compound & system & method & remark & conduction band offset (CBM of Si less that of Ge) [eV] \\
\hline
stack of pseudomorphic Ge on Si(001) & interface 1 & r²SCAN & not checked against measurements & -0.32 \\